DFT results

Formula & Space group & Functional & Paramagnetic Curie–Weiss temperature [K] \\
\hline
BrCl$_{3}$Mo & P$\bar{1}$ & r2SCAN+U+rVV10 & -7.0 \\